DFT results

We ran DFT-PBEsol on the band of the bend of OH bonded to Hf and Si (mixed with the bend of OH bonded to Si; motion of the slab's own bonds; the higher in wavenumber of 2 such; 2 modes per cell) at the reacting site before the step Hf-O-H* + SiCl4 → Hf-O-SiCl3* + HCl (earlier: HfCl4 binds at O-H and loses Cl as HCl, then H2O replaces the grafted group's Cl with OH, releasing HCl (three times)) on OH-terminated α-cristobalite SiO₂(101) with 4.9 single Si-OH groups per nm² (in-plane cell area of 1.6 nm²) (remark: such values missed their lab check in r2SCAN+rVV10) and found that its harmonic freq. (intensity-weighted avg.) is 972 cm-1.

We ran rev-vdW-DF2 on the band of the bend of GeH bonded to three Si (2 modes per cell) at the reacting site after the step SiH2Cl2(g) → SiHCl2* + H* (at neighbouring atoms of two dimers in one row (bare Ge and bare Ge)) on silicon (001) (clean, 2x1 reconstruction) (in-plane cell area of 2.4 nm²) (remark: the product may have lower forms) and found that its harmonic freq. (intensity-weighted avg.) is 546 cm-1.